Compound; System; Functional; Remark; Mean harmonic wavenumber weighted by IR intensity [cm⁻¹]; ω_harm (D in place of H) [cm⁻¹]
OH-terminated α-cristobalite SiO₂(101) with 4.9 single Si-OH groups per nm²; band of the Hf-Cl stretch of Cl bonded to Hf (2 modes per cell) at the reacting site after the step O-HfCl3* + MeNH2 → O-HfCl2(NHMe)* + HCl (earlier: HfCl4 binds at O-H and loses Cl as HCl), 1.6 nm² cell; r2SCAN+rVV10; "such values missed their lab check in r2SCAN+rVV10; the product may have lower forms; less sure, as it couples to atoms that were held"; 360; 359